Simulation summary

(110)-oriented CsCl-type ZnRh surface, 14.7 Å film by HSE06 => workfunction 4.77 eV
Ca2MgCu4Si3 (space group C222), Ti substituting for Ca, 1 in 6 by PET-OMAD-S (machine-learned potential) => ΔE_sub 0.83 eV
chalcopyrite ZnSnP2 (space group I-42d) by DD-PBE0 => computed widest band gap in the vicinity of the Fermi level 1.281 eV, computed E_LUMO − E_HOMO 1.281 eV [measured: band gap 1.45 eV (chalcopyrite)]
(110)-oriented tetragonal Al₂InNi₃ surface (space group P4/mmm), 6.2 Å film by HSE06 (remark: doubtful: it includes the strain energy of another functional's geometry) => surface energy σ 1.50 J/m^2
Sc3Hf3MnBi2 (space group P-62m) by mBEEF => DOS within ~0.4 eV of EF 0.783 states/eV per atom, spin polarisation in the vicinity of the Fermi level 25.09 %, largest single-site spin moment (m_max) 2.361 μ_B
(101̄0)-oriented rhombohedral Ni₃Pd surface (space group R3̄m), 5.9 Å film by PBEsol => surface energy σ 2.22 J/m^2
FeIr2Ni8 (space group C2/m), (001) surface, 10.9 Å film by r2SCAN => computed E_gap 0.00 eV
(112̄0)-oriented trigonal Mg₂CaS₃ surface (space group P3̄m1), 9.4 Å film by PBEsol => surface energy σ 0.97 J/m^2
monoclinic ReMo₃S₇Te (space group Pm), neutral S-site vacancy (site 2 of 7), 24-atom cell, from the pure elements by SevenNet-l3i5 (machine-learned potential) (remark: doubtful: it includes the strain energy of another functional's geometry) => formation energy E_f 2.88 eV
La3Au4Sn2 (space group C2/m), (010) surface, 7.0 Å film by PBEsol => surface energy σ 1.18 J/m^2
Fe₅O₈, film with its surfaces parallel to the (110) planes, about 10 Å thick, with Se for the outermost O by PBEsol => magnetic moment per atom 1.08 μB per atom
zinc blende InSb, Ta incorporated on the In sublattice, 1 in 16 by optB88-vdW (remark: doubtful: it includes the strain energy of another functional's geometry) => ΔE_sub 2.44 eV
tetragonal GaIr₄La₂Si₃ (space group P4̄m2), neutral Ga-on-Si antisite defect (5-fold site), 30-atom cell, from the pure elements by r2SCAN+SOC (remark: doubtful: it includes the strain energy of another functional's geometry) => formation energy E_f 0.80 eV
ordered InP₀.₇₅Sb₀.₂₅, film with its surfaces parallel to the (112̄0) planes, about 11 Å thick ({110} on the underlying cubic axes), with Bi for the outermost Sb by HSE12s => computed minimum direct band gap 1.353 eV
(111)-oriented cubic RhMn₃ surface (space group Pm3̄m), 6.2 Å film by r2SCAN => magnetic moment per atom 2.62 μB per atom
cubic TaTi₃N (space group Pm3̄m), neutral N-site vacancy, 40-atom cell, from the pure elements by PBEsol => formation energy E_f 4.41 eV
orthorhombic PbIr₂Y₅ (space group Fmmm), Sc incorporated on the Y sublattice (3-fold site), 1 in 20 by PBEsol => a 10.85 Å, length of lattice vector b 10.88 Å, c lattice constant 13.42 Å, ⟨d⟩ from the doped site to its 3 NNs 2.749 Å, atomic volume change ΔΩ/Ω0 -0.791 %
Au2BrI (space group P42cm), sheet, 1 layer by TASK => hole effective mass mh* harmonically averaged over directions 0.486 mₑ
ScMoO2 (space group R-3m), (10-10) surface, 3.5 Å film by HSE06 => workfunction 3.97 eV
H2MnAsO5 (space group C2/c), neutral Li interstitial, 36-atom cell, from the pure elements by HSE06 (remark: not the ground state; doubtful: it includes the strain energy of another functional's geometry) => formation energy E_f -2.06 eV
MnCa₂I₆, 2D form by r2SCAN+rVV10 => electron affinity (EA) 3.45 eV
monoclinic BiAg₂Pd₅ (space group C2/m), neutral Pd-on-Bi antisite defect, 32-atom cell by HSE06 => DOS within ~0.4 eV of EF 0.325 states/eV per atom
monoclinic ordered Sn₀.₂Ge₀.₈S₀.₂Te₀.₄Se₀.₄ (space group Pm) by PET-OMat-S (machine-learned potential) => G_Hill 14.46 GPa, isotropic Young's modulus in the Voigt–Reuss–Hill (VRH) scheme 33.52 GPa, max. Γ phonon freq. (computed cell) 238.8 cm-1, VRH Poisson's ratio 0.159, longitudinal sound speed in the polycrystalline material 2.597 km/s, shear sound speed (polycrystalline) 1.654 km/s
trigonal In₆PtSr₂ (space group P3̄m1) by PBEsol (remark: without LO-TO splitting) => ω_max(Γ) 158 cm-1
triclinic AlIn₆PSb₆ (space group P1), neutral In-site vacancy (site 2 of 6), 28-atom cell, from the pure elements by optB88-vdW (remark: doubtful: it includes the strain energy of another functional's geometry) => formation energy E_f 2.10 eV
trigonal In₂Sc₃Mg (space group P3̄m1) by r2SCAN => DOS within ~0.4 eV of EF 0.683 states/eV per atom
monoclinic Mg₃GeSi₄N₈ (space group C2), neutral N-site vacancy (site 3 of 4), 32-atom cell by WC => computed widest band gap in the vicinity of the Fermi level 1.035 eV, computed E_LUMO − E_HOMO 0.000 eV
Rh₂Cr, film with its surfaces parallel to the (010) planes, about 14 Å thick ({10-10} on the underlying hexagonal axes) by WC => DOS within ~0.2 eV of EF 1.346 states/eV per atom
orthorhombic HfSc₂S₄ (space group Cmmm) by r2SCAN => a 7.392 Å, length of lattice vector b 10.27 Å, c lattice constant 3.636 Å
tetragonal RuThSi₃ (space group I4mm), neutral Ru-on-Th antisite defect, 25-atom cell by r2SCAN => DOS within ~0.4 eV of EF 0.352 states/eV per atom
orthorhombic Pd₂Y₇Se₂ (space group Imm2) by MACE-MPA-0 (machine-learned potential) => volume 25.8 A^3/atom
Zr2ZnIn (space group I4/mmm) by LDA => DOS within ~0.2 eV of EF 0.778 states/eV per atom, avg. Fermi velocity vF 4.226 10⁵ m/s